Simulation summary

We ran ωB97M-V/SMD//B3LYP-D4 with 12 explicit outer waters on the aqueous half-reaction [WO2F2(H2O)2] + e⁻ ⇌ [WOF2(OH)2]⁻ + H2O (remark: the method's mean absolute error on like measurements is 0.19 V) and found that its standard potential E° vs. SHE is -0.66 V.